DFT results

Formula & Space group & System & Theory & Remark & Result \\
\hline
Cu9In4 & P-43m & at 7.5 GPa & r²SCAN & - & electronic density of states near the Fermi level (within about 0.4 eV) 0.173 states/eV per atom \\
Fe$_{7}$Ga & I4/mmm & - & MACE-MPA-0 (machine-learned potential) & without LO-TO splitting & highest-frequency Γ mode without LO–TO splitting 254 cm⁻¹ \\
BaPbSn$_{2}$O$_{6}$ & Amm2 & - & revTPSS & - & volume 14 Å³/atom \\
Co4Ag3 & I4/mmm & - & HSE & doubtful: it includes the strain energy of another functional's geometry & E$_{f}$ 0.2 eV atom⁻¹ \\
Sc$_{2}$AsTe & R$\bar{3}$m & +1% uniaxial strain along [11-20] & GGA-PBEsol & - & volume 22 Å³/atom \\
SrMnCdP & P4/nmm & - & PET-OMat-S (machine-learned potential) & - & lowest zone-centre optic mode frequency (negative when imaginary) -41.05 cm⁻¹ \\
Pb$_{3}$F$_{4}$Br$_{2}$ & P$\bar{3}$m1 & - & SevenNet-l3i5 (machine-learned potential) & - & K$_{0}$ 10 GPa \\
C$_{15}$H$_{30}$InN$_{3}$O$_{3}$S$_{3}$ & P$\bar{1}$ & at 1.5 GPa & HSE12 & - & calculated bandgap 5.3 eV \\
KScSe$_{2}$ & P4/mbm & - & HSE & - & calculated minimum vertical band gap 1.785 eV \\
Sr2Cu2MgO2Se2 & I4/mmm & - & r²SCAN & - & volume 17 Å³/atom \\
BeMn3Te4 & P-4m2 & on the lattice of BeZn3Te4 & EV93 & - & magnetic moment 1.9 μB/atom \\
TaPdHg$_{2}$ & P4/mmm & on the lattice of ZrPdHg2 & GGA-PBEsol & doubtful & average electron speed at the Fermi level 3.288 10⁵ m/s \\
CaB$_{2}$S$_{4}$ & Cccm & - & GGA-PBEsol & doubtful & harmonic mean of the directional hole effective masses 0.611 m_e \\
TaCr5 & Cmmm & - & rev-vdW-DF2 & doubtful: it includes the strain energy of another functional's geometry & E$_{f}$ 0.1 eV atom⁻¹ \\
V5ZnC2 & Immm & - & r²SCAN & - & electronic density of states near the Fermi level (within about 0.2 eV) 0.466 states/eV per atom \\
Zr3W & Immm & - & GGA-PBEsol & - & transverse acoustic velocity v$_{T}$ in polycrystalline form 2.210 km/s; Debye temperature from elastic constants 270.3 K \\